First-principles data

compound & system & functional & remark & HOMO level of the slab's upper half relative to vacuum [eV] & vacuum-referenced CBM projected on the upper half of the slab [eV] \\
\hline
germanium (100)-(2×1) with a single hydrogen on each dimer atom, after 0.8 H per nm² are replaced by chlorine & surface unit cell of 1.28 nm² & HSE06//r2SCAN+rVV10 & r2SCAN+rVV10 missed its lab check on level shifts & -5.41 & -3.65 \\
initially bare 4H-SiC(11-20), after adsorbing 3.7 HCl per nm² & 1.07 nm² cell & HSE06//r2SCAN+rVV10 & r2SCAN+rVV10 missed its lab check on level shifts & -6.67 & -4.00 \\